crystal	space group	theory	remark	orientationally averaged effective hole mass (harmonic average) [m₀]
Cd3Mg3Se2Te4	Cm	PBEsol	-	0.318
C10H18Br2N4Te2Sn	P-1	GAM	doubtful	4.149